Computed values

With RPBE, we obtain for the (01-11) surface of Pt2Al3 (space group P-3m1) (remark: on (01−11), next to Al) a RPBE energy of O₂ fragments coadsorbed on neighboring sites of -4.88 eV.

With RPBE, we obtain for the (010) face of HfCu (space group Cmcm) (remark: on (010), next to Hf) a RPBE energy of O₂ fragments coadsorbed on neighboring sites of -10.04 eV.

Calculations on the (001) face of NaCu₂O₂ (space group Pnma) with RPBE (remark: on (001), next to Cu and Na) yield a RPBE energy of O₂ fragments coadsorbed on neighboring sites of 1.76 eV.

With RPBE, we obtain for the (13-41) surface of MgAg6Zn6 (space group R-3) (remark: on (13−41), next to Ag and Zn) a RPBE energy of O₂ fragments coadsorbed on neighboring sites of -3.19 eV.